Q: What does r2SCAN give for Sr2Rh4GaAs3 [P-4m2]?
A: The mean Bader basin volume (Sr) is 17.1 Å³, the mean Bader basin volume (Rh) is 19.8 Å³, the mean Bader basin volume (Ga) is 14.7 Å³ and the mean Bader basin volume (As) is 19.1 Å³.

Q: What does r2SCAN give for rhombohedral HfTi6Sn4 [#166]?
A: The mean Bader basin volume (Hf) is 18.0 Å³, the mean Bader basin volume (Ti) is 13.4 Å³ and the mean Bader basin volume (Sn) is 28.8 Å³.

Task: estimate the r2SCAN result for tetragonal CaCrRuP2 [#119].
Answer: mean Bader basin volume (Ca) 12.7 Å³, mean Bader basin volume (Cr) 11.2 Å³, mean Bader basin volume (Ru) 17.9 Å³ and mean Bader basin volume (P) 19.1 Å³

Q: What does r2SCAN give for tetragonal Ca2MgZn4Ga3 [#115]?
A: The mean Bader basin volume (Ca) is 14.8 Å³, the mean Bader basin volume (Mg) is 7.3 Å³, the mean Bader basin volume (Zn) is 21.9 Å³ and the mean Bader basin volume (Ga) is 23.5 Å³.

Task: estimate the r2SCAN result for orthorhombic BaNiSn3 [#31].
Answer: mean Bader basin volume (Ba) 27.6 Å³, mean Bader basin volume (Ni) 17.5 Å³ and mean Bader basin volume (Sn) 30.4 Å³

Task: estimate the r2SCAN result for trigonal Cs2Sb2B2O7 [#164].
Answer: mean Bader basin volume (Cs) 34.7 Å³, mean Bader basin volume (Sb) 20.3 Å³, mean Bader basin volume (B) 1.2 Å³ and mean Bader basin volume (O) 14.7 Å³

Task: estimate the r2SCAN result for K2SrCeF8 [I-4m2].
Answer: mean Bader basin volume (K) 18.0 Å³, mean Bader basin volume (Sr) 16.9 Å³, mean Bader basin volume (Ce) 15.1 Å³ and mean Bader basin volume (F) 15.4 Å³

Q: What does r2SCAN give for orthorhombic Tb3OsO7 [#63]?
A: The mean Bader basin volume (Tb) is 13.7 Å³, the mean Bader basin volume (Os) is 10.6 Å³ and the mean Bader basin volume (O) is 12.9 Å³.

Q: What does r2SCAN give for tetragonal Na2PdIn8 [#123]?
A: The mean Bader basin volume (Na) is 9.1 Å³, the mean Bader basin volume (Pd) is 22.0 Å³ and the mean Bader basin volume (In) is 28.1 Å³.

Task: estimate the r²SCAN+rVV10 result for RaSr5Te6 [C2/m].
Answer: mean Bader basin volume (Ra) 32.3 Å³, mean Bader basin volume (Sr) 21.0 Å³ and mean Bader basin volume (Te) 54.5 Å³

Task: estimate the r2SCAN result for tetragonal VNi12Ga3 [#123].
Answer: mean Bader basin volume (V) 9.0 Å³, mean Bader basin volume (Ni) 11.2 Å³ and mean Bader basin volume (Ga) 11.0 Å³

Q: What does r2SCAN give for Ca3Pt2In2 [Pbcm]?
A: The mean Bader basin volume (Ca) is 15.0 Å³, the mean Bader basin volume (Pt) is 32.9 Å³ and the mean Bader basin volume (In) is 31.1 Å³.

Q: What does r2SCAN give for rhombohedral Cd2Pt3O8 [#166]?
A: The mean Bader basin volume (Cd) is 16.1 Å³, the mean Bader basin volume (Pt) is 13.1 Å³ and the mean Bader basin volume (O) is 12.0 Å³.

Task: estimate the r2SCAN result for hexagonal Yb2Fe17.
Answer: mean Bader basin volume (Yb) 15.0 Å³ and mean Bader basin volume (Fe) 13.6 Å³

Task: estimate the r2SCAN result for tetragonal Ti4VSi3 [#140].
Answer: mean Bader basin volume (Ti) 11.0 Å³, mean Bader basin volume (V) 11.7 Å³ and mean Bader basin volume (Si) 20.5 Å³

Q: What does r2SCAN give for cubic RhIr7 [#225]?
A: The mean Bader basin volume (Rh) is 12.7 Å³ and the mean Bader basin volume (Ir) is 14.4 Å³.